First-principles data

Mg3Nb2O8 (space group Cmce), Nb on Mg's site, site 4a at 0 0 0; r2SCAN with HSE06 band edges; unpaired electron count at charge +3 0.00; unpaired electron count at charge +2 1; unpaired electron count at charge +1 2; unpaired electron count at charge 0 3; unpaired electron count at charge -2 1; unpaired electron count at charge -3 0.00
Al$_{12}$Re(100) surface (space group Im-3), outermost layer 4 Al, subsurface ReAl$_{4}$; r2SCAN; WF 4.02 eV
K4Er3ScO8 (space group R-3m), K vacancy, site 3a at 0 0 0; r2SCAN with HSE06 band edges (remark: further charges may be stable); unpaired electron count at charge 0 1; unpaired electron count at charge -1 0.00
In2SnBi2 (space group C2/m), (010) surface, ending in In2SnBi2 over In2SnBi2; r2SCAN+rVV10; surface energy γ 0.42 J/m²
La$_{2}$MgO$_{6}$V(0001) surface (space group R-3), outermost layer Mg, subsurface LaO$_{3}$, from the bulk band edges; HSE06; electron affinity 0.30 eV
Ca$_{2}$InPd$_{2}$(11-1) surface (space group C2/c), outermost layer In, subsurface Ca; r2SCAN; In surface-atom displacement along the outward normal, referenced to the slab center -0.05 Å
Ba$_{2}$MoNdO$_{6}$(010) surface (space group P-1), outermost layer a half layer of Nd, subsurface BaO$_{2}$, from the bulk band edges; r2SCAN+U (remark: The ionisation energy lies outside the usual range, so it may be wrong; 4f levels left out); valence band maximum below the vacuum level 1.71 eV
AlGaN$_{2}$ (space group P3m1), chromium-on-gallium substitution ($\mathrm{Cr_{Ga}}$); HSE06; (+/0) level relative to the valence band maximum 2.32 eV; (+/0) level's depth below the conduction band minimum 1.89 eV; (0/−) level relative to the valence band maximum 3.45 eV; (0/−) level's depth below the conduction band minimum 0.76 eV
La3GaO6 (space group Cmc21), Cr on Ga's site; HSE06; (3+/2+) level relative to the valence band maximum 0.77 eV; (3+/2+) level's depth below the conduction band minimum 4.71 eV; (2+/+) level relative to the valence band maximum 1.49 eV; (2+/+) level's depth below the conduction band minimum 3.99 eV; (+/0) level relative to the valence band maximum 3.22 eV; (+/0) level's depth below the conduction band minimum 2.26 eV
LaPtO3 (space group Pbcm), (110) surface, ending in 2 O over La; r2SCAN; O surface-atom displacement along the outward normal, referenced to the slab center 0.01 Å
Al$_{3}$Ge$_{2}$O$_{14}$SbSr$_{3}$ (space group P321), hydrogen interstitial defect ($\mathrm{H_{i}}$); HSE06; (+/−) level relative to the valence band maximum 4.13 eV; (+/−) level's depth below the conduction band minimum 1.34 eV
Ti2Ga0.75Sn0.25C (space group P63/mmc), random alloy; r2SCAN; average first-neighbour Ti–Ga interatomic distance 2.85 Å; average first-neighbour Ti–Sn interatomic distance 2.89 Å; average NN distance d(Ga–Ga) 3.06 Å; average first-neighbour Ga–Sn interatomic distance 3.12 Å; average NN distance d(Sn–Sn) 3.20 Å
Rb2PtCl6 (space group Fm-3m, #225), V_Cl, in the growth regime where the defect forms most readily; r2SCAN+rVV10 with HSE06 band edges; formation energy (charge +1, Fermi level at VBM) -0.29 eV; formation energy (charge 0, Fermi level at VBM) 0.80 eV; formation energy (charge -1, Fermi level at VBM) 3.75 eV
tokyoite (Ba$_{2}$HMnO$_{9}$V$_{2}$), (10-1) surface plane, outermost layer BaO$_{2}$, subsurface 2 V, from the bulk band edges; r2SCAN+U; electron affinity 4.60 eV
stibioclaudetite (AsO$_{3}$Sb), vanadium-on-arsenic substitution, in the growth regime where the defect forms most readily; r2SCAN+rVV10 with HSE06 band edges; formation energy (charge -4, Fermi level at VBM) 16.86 eV
rhombohedral germanium monotelluride, manganese interstitial defect ($\mathrm{Mn_{i}}$), in the growth regime where the defect forms most readily; r2SCAN+rVV10 with HSE06 band edges (remark: further charges may be stable); E$_{form}$ (E$_{F}$ at midgap) 1.94 eV